Ta₃W₂Mo₂ (P1̄, No. 2), (001) surface, 11.9 Å thick film by PBEsol => surface energy 3.54 J/m^2